Computed values

Within HSE, U(C<sub>2</sub>O<sub>4</sub>)<sub>2</sub>·2H<sub>2</sub>O in C2/c, monoclinic is found to have a calculated direct band gap of 3.17 eV. CaBi2O5 in C2/c was studied in r2SCAN shifted to the HSE06 gap, where its refractive index n<sub>b</sub> at 589 nm equals 2.16, its refractive index at 589 nm for light polarized at 35° to a equals 2.10 and its n at 589 nm along the indicatrix axis 36° from the crystallographic c axis equals 2.27. Sr4Bi2O9 in P21/c was studied in r²SCAN, where its E above hull equals 0.0 meV/atom, its cohesive energy of the solid equals 4.69 eV atom⁻¹, its ρ equals 6.55 g/cm3 and its heat of formation with spin-orbit effects included equals -2.145 eV atom⁻¹. SrAg<sub>2</sub>AlSi in Imm2, orthorhombic was studied in r²SCAN, where its lightness (L*) equals 73, its CIELAB red-green coordinate a* equals 5, its b* coordinate in CIELAB colour space equals -9 and its CIELAB chroma C* equals 10. Within r2SCAN+rVV10 shifted to the HSE06 gap, Rb<sub>3</sub>Sr<sub>2</sub>PaTe<sub>6</sub> in C2/m, monoclinic is found to have a calculated absorption onset energy minus bandgap of 0.20 eV, a threshold energy for direct absorption of 10 per micrometer of 2.63 eV, a direct absorption coefficient at 589 nm of 0.00 per μm and a η<sub>max</sub> of an ideal 0.5 μm thick solar cell (direct transitions only) of 12.4 %. Sc<sub>3</sub>PdIn<sub>3</sub>Ge<sub>2</sub> in P-62m, hexagonal was studied in r²SCAN, where its scandium 3d occupation number per atom equals 1.9, its centre of gravity of the occupied Sc 3d states with respect to the Fermi energy equals -2.07 eV, its palladium 4d occupation number per atom equals 9.3, its centre of gravity of the occupied Pd 4d states with respect to the Fermi energy equals -4.07 eV, its indium 5s occupation number per atom equals 1.0 and its centre of gravity of the occupied In 5s states with respect to the Fermi energy equals -6.81 eV. SrMgAg<sub>2</sub>Al in I-4m2, tetragonal was studied in r²SCAN, where its real permittivity ε′ at 633 nm equals -18 and its ε″(633 nm) equals 8.4. Within r²SCAN, Co6Zn2CN in P4/mmm is found to have a real permittivity ε′ at 633 nm of -1.8 and an ε″(633 nm) of 18. HfZrPd<sub>4</sub>In<sub>2</sub> in P-6m2, hexagonal was studied in r²SCAN, where its DOS at the Fermi level (SOC included) equals 0.58 per eV per atom. CaOsSi in P4/nmm was studied in r²SCAN, where its Os–Si nearest-neighbor distance equals 2.41 Å and its Ca–Os nearest-neighbor distance equals 3.03 Å. Ba<sub>2</sub>AgGa<sub>4</sub>Si<sub>3</sub> in P-4m2, tetragonal was studied in r²SCAN, where its plasma energy equals 3.91 eV, its root mean square (RMS) electron velocity on the Fermi surface equals 5.75 ×10⁵ m/s, its ρ·λ equals 22.1 ×10⁻¹⁶ Ω m², its min. plasma freq. equals 1.49 eV, its maximum plasma frequency equals 4.67 eV and its ρλ along the most favorable axis equals 16.1 ×10⁻¹⁶ Ω m². FrKTl<sub>2</sub>Cl<sub>8</sub> in I-4, tetragonal was studied in r2SCAN+rVV10 shifted to the HSE06 gap, where its threshold energy for direct absorption of 1 per micrometer equals 3.77 eV, its calculated absorption onset energy minus bandgap equals 0.01 eV, its threshold energy for direct absorption of 10 per micrometer equals 4.11 eV, its direct absorption coefficient at 589 nm equals 0.00 per μm and its η<sub>max</sub> of an ideal 0.5 μm thick solar cell (direct transitions only) equals 0.3 %.